Computed values

transition-state theory on rev-vdW-DF2//r2SCAN+rVV10 run on amorphous SiO2 surface with an OH density of 4.1 nm⁻², MoO2Cl2 adsorbed on a full inhibitor layer of (dimethylamino)dimethyl(octyl)silane (bound by SiMe2(nOct)(NMe2) + H* → SiC10H23* + C2H7N; 2.8 per nm²), less one molecule per cell,, in-plane cell area 1.45 nm², pressure of the gas 10 Pa (remark: not checked against measurements; one patch of a glass that a learned potential made; the reference layer relaxed to a lower form; the slab has a lower form; with estimated vibrations) finished: log10 of the equilibrium fractional coverage by the intact molecule, ignoring reactions (400 °C) = -10.5
transition-state theory on HSE06-D3(BJ)//r2SCAN+rVV10 run on amorphous HfO2 with 6.7 OH per nm², dimethylbis(methylcyclopentadienyl)hafnium adsorbed on a full inhibitor layer of acetylacetone (enol) (bound by Hacac + OH* → C5H7O2* + H2O; 3.3 per nm²), less one molecule per cell,, 1.19 nm² cell, gas at 10 Pa (remark: not checked against measurements; one patch of a glass that a learned potential made; with estimated vibrations) finished: log10 of the equilibrium fractional coverage by the intact molecule, ignoring reactions (250 °C) = -7.7
transition-state theory on optB88-vdW//r2SCAN+rVV10 run on clean (100) surface of TiN, bis(ethylcyclopentadienyl)ruthenium adsorbed on a full inhibitor layer of iodoethane (bound by EtI → C2H5* + I*; 1.7 per nm²), in-plane cell area 1.78 nm², pressure of the gas 10 Pa (remark: not checked against measurements; with estimated vibrations) finished: log10 of the equilibrium fractional coverage by the intact molecule, ignoring reactions (250 °C) = 0.0
transition-state theory on rev-vdW-DF2//r2SCAN+rVV10 run on clean (111) facet of Cu, tricarbonyl(1,3-cyclohexadiene)ruthenium adsorbed on a full inhibitor layer of pyridine (bound by pyridine → C5H4N* + ½ H2; 4.7 per nm²), in-plane cell area 1.48 nm², pressure of the gas 10 Pa (remark: not checked against measurements; with estimated vibrations) finished: log10 of the equilibrium fractional coverage by the intact molecule, ignoring reactions (250 °C) = -11.5
transition-state theory on r2SCAN+rVV10 run on clean (110) facet of W, tricarbonyl(cycloheptatriene)molybdenum adsorbed on a full inhibitor layer of pyridine (bound by pyridine → C5H4N* + ½ H2; 4.7 per nm²), in-plane cell area 1.48 nm², pressure of the gas 10 Pa (remark: not checked against measurements; with estimated vibrations) finished: log10 of the equilibrium fractional coverage by the intact molecule, ignoring reactions (250 °C) = -8.9